| Compound | Symmetry | Case | Theory | Remark | Result |
|---|---|---|---|---|---|
| clean Ru(0001) | - | reaction Hf(NMe2)4 → C8H23HfN4* + H* (by C-H scission; Hf(NMe2)4 = tetrakis(dimethylamido)hafnium) at a full inhibitor layer of hexafluoroacetylacetone (enol) (bound by Hhfac → C5HO2F6* + ½ H2; 2.5 per nm²), less one molecule per cell,, surface cell area 1.57 nm², p = 10 Pa | transition-state theory on r2SCAN+rVV10 | not checked against measurements; with estimated vibrations | Arrhenius activation energy for reaction from the adsorbed state (250 °C) 0.17 eV; log10 of the forward prefactor in s⁻¹ at 250 °C, with the adsorbed state as the initial state 13.1; decadic logarithm of the rate coefficient in s⁻¹ for reaction out of the adsorbed state at 250 °C 11.5; log10 of the reverse rate constant in s⁻¹ at 250 °C 8.9; log10 of the probability of reaction per gas-surface collision at 250 °C 0.0 |
| amorphous HfO2 on monolayer MoS2 | - | O atom (bonded to 2 Hf at 1.94 to 1.99 Å with an angle of 110°; 0.0 Å from the defect's centre; 1.2 Å into the amorphous HfO2 from the interface) at an O dangling bond (backed by two Hf) (charge -1; 1.2 Å into the amorphous HfO2 from the interface) in a stack | HSE06 ΔSCF on HSE06+D3(BJ) geometries | atoms' shifts narrowly missed their lab check; one small model of the interface | ΔE$_{B}$(O 1s) relative to the same atom in the defect-free system -2.54 eV |
| InGaZnO$_{4}$ in the amorphous phase | - | Zn atom (bonded to 3 O; to 4 O without the defect; 1.85 Å from the defect) at an O vacancy (charge 0; the missing O was bonded to 1 In and 2 Zn; nearest metals Zn at 1.9 Å, In at 1.9 Å, Zn at 2.3 Å, Ga at 2.8 Å and Ga at 3.0 Å) | LAK on r2SCAN geometries | such values missed their lab check; a learned potential made the glass | C_Q(⁶⁷Zn) 21.9 MHz |
| amorphous Al$_{2}$O$_{3}$ bearing 7.2 fluorine atoms per square nanometer | - | N atom (bonded to H and 2 C, and to Al of the surface) of intact adsorbed HNMe2, at a coverage of 0.90/nm² | HSE06 ΔSCF on r2SCAN+rVV10 geometries | its lab check passed, but had no case like this; one small patch, and a learned potential made the glass; the surface is metastable, as it has a lower form | N 1s core ionization energy (relative to the vacuum level of the surface with no adsorbate, calibrated using one experimental peak) 407.33 eV |
| the fourth transition state in the aqueous oxidation of the Si-H bond of Si(OH)F2-H by peracetic acid | - | 3 further explicit waters, etchant at 1 mol/L, multistep oxidation; at this point: H-O forms, Si-H breaks and O-O breaks | B3LYP-D4/C-PCM | - | Si(central)–H(leaving) bond length 1.574 Å; absolute value of the imaginary frequency 755 1/cm |
| polar Pca2₁ HfO$_{2}$ containing Y on 6.25% of cation sites together with compensating O-site vacancies on 1.56% of O sites | - | (111) growth plane, 0% biaxial strain, disorder represented by a single quasi-random Hf$_{30}$Y$_{2}$O$_{63}$ supercell | HSE06 on r2SCAN+rVV10 geometries | not checked against measurements | computed E$_{gap}$ (counting any defect levels) 4.9 eV |
| gaseous ZrMe | - | name: methylzirconium | ωB97M-V//ωB97X-D3(BJ) | a ground state's spin is unsure | quartet-state electronic energy with respect to the doublet state 0.13 eV |
| H-passivated GaN(0001) | - | reaction GaH(g) → GaH* (adsorption of a growth species), H coverage of 3/4 monolayer, surface supercell of 1.05 nm² | HSE06-D3(BJ)//r2SCAN+rVV10 | not checked against measurements | adsorption energy E(surface + adsorbate) − E(surface) − E(free adsorbate) -2.49 eV |
| the aqueous cleavage of the Si-N bond of Si(NH2)(OH)2-N(SiH3)2 (a cluster model of silicon nitride) by OH⁻ | - | 3 further explicit waters, etchant at 1 mol/L, associative path | ωB97M-V/C-PCM//B3LYP-D4 | this method missed its lab check | ΔG(TS4) vs. separated reactants (Si–N cleavage, 25 °C) 46.4 kJ/mol; ΔG(separated reactants → product complex) at 25 °C -22.1 kJ/mol |
| the reaction CH3I* → CH3* + I* on Si-terminated Mo3Si(110) | - | - | rev-vdW-DF2 | not checked against measurements | reaction energy with each species adsorbed separately -1.15 eV |
| o-HfO$_{2}$ | Pca2$_{1}$ | silver in an interstitial position (Ag$_\text{i}$), ground-state configuration along the migration path | HSE06 | a rival form or path lies close; not checked against measurements | defect relaxation volume in charge state +1 at E$_{F}$ = E$_{VBM}$ 17.8 Å^3; Ω$_{rel}$ for q = +1 with E$_{F}$ at the conduction-band minimum 19.2 Å^3 |
| amorphous In-Ga-Zn-O (In:Ga:Zn = 2:1:1) | - | O atom (of a hydroxyl; neighbours In at 2.18 Å (which has 5 O), In at 2.28 Å (6 O), In at 2.38 Å (5 O); H at 0.977 Å; 0.98 Å from the defect) at interstitial H (charge +1; as a hydroxyl; nearest metals In at 2.6 Å, Ga at 2.6 Å, In at 2.7 Å, Ga at 2.8 Å and In at 2.8 Å) | r2SCAN with half a core hole | such values missed their lab check; a learned potential made the glass | defect-induced shift of the same atom's O K-edge onset 2.47 eV; O K-edge XAS centroid shift vs. the same atom in the defect-free structure 1.56 eV |
| Cl-substituted In$_{2}$O$_{3}$ (Ia-3, 2.08% of O atoms replaced, dopant density 9.5×10²⁰ cm⁻³) | - | periodically repeated neutral dopants, lattice constants fixed at the undoped r2SCAN values, no SOC | r²SCAN | not checked against measurements | free electrons per dopant 1 |
| amorphous In-Ga-Zn-O (In:Ga:Zn = 1:3:2) | - | Zn atom (bonded to 4 O; to 5 O without the defect; 2.53 Å from the defect) at an O vacancy (charge 0; the missing O was bonded to 2 In, 1 Ga and 1 Zn; nearest metals In at 1.8 Å, In at 1.9 Å, Ga at 2.2 Å, Zn at 2.5 Å and Ga at 3.6 Å) | r²SCAN | such values missed their lab check; a learned potential made the glass | C_Q(⁶⁷Zn) 17.7 MHz; quadrupolar asymmetry 0.63 |
| RhCl(PF3)2 adsorbate on Si-terminated RhSi(011) with the MnP structure (lattice axes b < a < c) | - | - | RPBE//rev-vdW-DF2 | the same calculation in rev-vdW-DF2 missed its lab check on binding energies | harmonic free energy of adsorption at 10 Pa and 200 °C -1.07 eV; harmonic free energy of adsorption at 10 Pa and 300 °C -0.79 eV; harmonic free energy of adsorption at 10 Pa and 400 °C -0.51 eV |
| Si(CH$_{3}$)$_{3}$(N(CH$_{3}$)$_{2}$) + SiH$_{2}$Cl$_{2}$ → SiCl(CH$_{3}$)$_{2}$(N(CH$_{3}$)$_{2}$) + SiH$_{2}$ClCH$_{3}$ (gas phase, ligand exchange) | - | - | ωB97M-V//ωB97X-D3(BJ) | not checked against measurements | enthalpy of activation at 298 K (singlet pathway, from separated reactants) 177.1 kJ/mol |